{"formula": "amorphous InGaZnO4 quenched at 3 K/ps", "case": "Ga atom (bonded to 4 O; 3.16 Å from the defect) at interstitial H (charge -1; as H on metal; nearest metals Zn at 1.6 Å, Zn at 1.9 Å, In at 2.5 Å, Zn at 2.7 Å and In at 2.8 Å)", "xc": "r2SCAN meta-GGA", "remark": "not checked against measurements; a learned potential made the glass; usually not the lowest form at this charge; includes a lasting rearrangement of the glass; without the cell's charged background, about 0.2 eV higher per unit of positive charge; with the core hole its sign may differ", "ΔEB(Ga 1s, initial state) with respect to the pristine-film Ga average [eV]": -0.06, "initial-state gallium 1s core-electron binding energy minus that of the same atom without the defect [eV]": -0.01}
{"formula": "Ga2O3 in the amorphous phase", "case": "Ga atom (bonded to 4 O; 3.61 Å from the defect) at an O vacancy (charge 0; the missing O was bonded to 3 Ga; nearest metals Ga at 1.6 Å, Ga at 1.6 Å, Ga at 1.9 Å, Ga at 3.4 Å and Ga at 3.5 Å)", "xc": "r2SCAN meta-GGA", "remark": "not checked against measurements; a learned potential made the glass; with the core hole its sign may differ", "ΔEB(Ga 1s, initial state) with respect to the pristine-film Ga average [eV]": 0.37, "initial-state gallium 1s core-electron binding energy minus that of the same atom without the defect [eV]": -0.07}